Computed values

compound; case; theory; remark; molecular adsorption energy (negative if bound) [eV]
a-HfO2 with a surface OH coverage of 6.7 per nm²; "trichloro(cyclopentadienyl)hafnium adsorbed on a full inhibitor layer of acetic acid (bound by AcOH + OH* → C2H3O2* + H2O; 6.7 per nm²), less one molecule per cell,, 1.19 nm² cell"; r2SCAN+rVV10; "not checked against measurements; includes a rearrangement of the surface; one patch of a glass that a learned potential made"; -1.14